Cu4ThO8 (I4/mmm) / r2SCAN / net magnetic moment μ 0.00 μB per atom
CeFeO3 (Pnma) / r2SCANh / net magnetic moment μ 0.00 μB per atom
Pb2LuTaO6 (C2/c) / r2SCAN / net magnetic moment μ 0.00 μB per atom
La3CrAs5 (P63/mcm) / r2SCAN / net magnetic moment μ 0.00 μB per atom
PdS2O7 (P21/c) / r2SCAN / net magnetic moment μ 0.00 μB per atom
KNaLaNbO5 (P4/nmm) / r2SCAN+rVV10 / net magnetic moment μ 0.00 μB per atom
K2Li3AlSe4 (C222) / PBE / net magnetic moment μ 0.00 μB per atom
Y3BC3 (P4/mmm) / r2SCAN / net magnetic moment μ 0.00 μB per atom
SrCaP2Se6 (Pc) / HSEsol / net magnetic moment μ 0.00 μB per atom
Cs2RhCl4F2 (I4/mmm) / r2SCAN+rVV10 (remark: the magnetic order is undecided) / net magnetic moment μ 0.11 μB per atom
MnNi6AlH2 (Fm-3m) / r2SCAN / net magnetic moment μ 0.53 μB per atom
CrSbSe (P213) / PBE / net magnetic moment μ 1.00 μB per atom
Pd3Se5Cl (P-1) / r2SCAN+rVV10 / net magnetic moment μ 0.00 μB per atom
Li7ONTe (Imma) / r2SCAN / net magnetic moment μ 0.00 μB per atom
SrThTe2 (P63/mmc) / HSEsol / net magnetic moment μ 0.00 μB per atom
ScVRe (Imma) / PBE / net magnetic moment μ 0.00 μB per atom
magnesium sulfide (MgS) (Pm-3n) / PBE / net magnetic moment μ 0.00 μB per atom
YPd2Pt (P42/mmc) / r2SCAN / net magnetic moment μ 0.00 μB per atom
Ti2Br (R-3m) / HSE06+D3 / net magnetic moment μ 0.35 μB per atom
ScRu2 (P63/mmc) / r2SCAN / net magnetic moment μ 0.00 μB per atom
Ti2VS4 (C2/m) / r2SCAN+D4 / net magnetic moment μ 0.00 μB per atom
AgWF8 (Pm) / r2SCAN+U / net magnetic moment μ 0.00 μB per atom
PbSbF5 (Cm) / PBE0 / net magnetic moment μ 0.00 μB per atom
MnNbI6 (Pnnm) / r2SCAN+U+rVV10 (remark: the magnetic order is undecided) / net magnetic moment μ 0.50 μB per atom
Li2CuVO4 (Pmn21) / r2SCAN / net magnetic moment μ 0.00 μB per atom
La2Au2InBi (Pmc21) / PBE / net magnetic moment μ 0.00 μB per atom
Cs2ScInBr6 (Fm-3m) / r2SCAN+rVV10 / net magnetic moment μ 0.00 μB per atom
RbBaBr3 (Pnma) / r2SCAN / net magnetic moment μ 0.00 μB per atom
RbCd4As3 (R-3m) / r2SCAN / net magnetic moment μ 0.00 μB per atom
RbAuF2 (R-3m) / r2SCAN / net magnetic moment μ 0.00 μB per atom
AgAlSiO4 (R-3m) / r2SCAN+rVV10 / net magnetic moment μ 0.00 μB per atom
Zn2CrO4 (Fd-3m) / r2SCAN+U / net magnetic moment μ 0.00 μB per atom